First-principles data

When Be substituting for S (site 1 of 2) in S [P32] (1 in 27) is calculated with OFR2, the calculated largest energy gap near the Fermi level is 1.770 eV and the calculated E_LUMO − E_HOMO is 1.770 eV. In experiments on undoped S (Fddd), the band gap is 2.65 eV (direct).
We ran r²SCAN+SOC on Zn substituting for Sn in NbNiSn [P63/mmc] (1 in 12) (remark: doubtful: it includes the strain energy of another functional's geometry) and found that its substitution energy E_sub is 0.05 eV.
We ran DFT (r2SCAN) on the (010) facet of Co6FeNi2 [Immm] (11.0 Å thick film) and found that its calculated E_g is 0.00 eV.
When P substituting for Te in La2TeH4 [R-3m] (25% P) is calculated with SCAN+rVV10, the total spin magnetic moment of the cell is 1 μB and the largest on-site spin moment is 0.296 μB.
We ran hybrid DFT (HSE06) on ordered In0.6Al0.4P [Cm] and found that its minimum interatomic distance is 2.362 Å.
We ran PET-OMat-S+D3(BJ) (machine-learned potential) on a neutral S vacancy (site 1 of 2) in In2S3 [Fddd] (40-atom cell, S-rich) and found that its formation energy E_f is 2.05 eV.
When the (100) facet of Mo2Ta3W [Cmmm] (9.2 Å thick film) is calculated with HSEsol+SOC (remark: doubtful: it includes the strain energy of another functional's geometry), the specific surface energy is 3.05 J/m².
When the (10-10) facet of ordered In0.5Ga0.5O [R-3m] (3.5 Å thick film) is calculated with HISS, the calculated E_g is 0.00 eV.